Computed values

| Formula | Space group | Case | Theory | Remark | Result |
|---|---|---|---|---|---|
| TaMo3 | P4/mmm, No. 123 | neutral Ta antisite on the Mo site (site 2 of 4), supercell size: 32 atoms | r²SCAN+SOC | - | density of states within about 0.4 eV of the Fermi level 0.477 states/eV per atom |
| Ca2PdH4 | I4/mmm, No. 139 | - | rev-vdW-DF2 | doubtful: it includes the strain energy of another functional's geometry | energy of formation -0.60 eV per atom |
| Ta2MoSi2C5 | P3m1, No. 156 | substitutional B impurity at the Si site (site 1 of 2), 1 of 8 replaced | PBEsol+DMFT | - | largest lasting moment of a d shell in the paramagnet 0.270 μB; largest instantaneous moment of a d shell 1.752 μB |
| MgTi3O6 | R-3, No. 148 | (11-20) slab, t_film = 10.3 Å | DFT-HSE06 | - | calculated band gap 1.44 eV |
| L21 Co2FeSi | - | substitutional Zn impurity at the Fe site, 1 of 8 replaced | DFT-PBEsol | - | density of states within about 0.4 eV of the Fermi level 0.966 states/eV per atom; spin polarisation near the Fermi level -60.84 %; net spin moment of the cell 38.7 μB; largest spin moment on one atom 2.756 μB |
| As14In2Te19 | P1, No. 1 | near configuration | PET-MAD-S 1.6+D3(BJ) (machine-learned potential) | - | interaction energy of the pair (negative for attraction) 0.054 eV |
| CaAuAl4Ge2 | R-3m, No. 166 | substitutional Pb impurity at the Al site (next to 1 Au and 3 Ge), 1 of 16 replaced | PET-OMAD-S (machine-learned potential) | - | substitution energy 1.14 eV |
| Mn2FeGe | P4/mmm, No. 123 | substitutional vanadium impurity at the Mn site, 1 of 16 replaced | DFT-PBEsol | doubtful | substitution energy -0.32 eV |
| SrHf2N3 | C2/m, No. 12 | substitutional P impurity at the N site (4-fold site), 1 of 15 replaced | r²SCAN+SOC | doubtful: it includes the strain energy of another functional's geometry | substitution energy 2.72 eV |
| Mg2NbIn | P4/mmm, No. 123 | neutral In vacancy defect, supercell size: 32 atoms | DFT-HSE06 | - | density of states within about 0.4 eV of the Fermi level 0.360 states/eV per atom |
| La3Ag5Zn6 | C2/m | neutral La vacancy (18-fold site), 28-atom cell, from the pure elements | DFT (LDA) | doubtful: it includes the strain energy of another functional's geometry | defect formation energy 2.99 eV |
| Pd2SnSe3 | P-3, No. 147 | - | DFT (LDA) | - | density of states within about 0.4 eV of the Fermi level 0.498 states/eV per atom |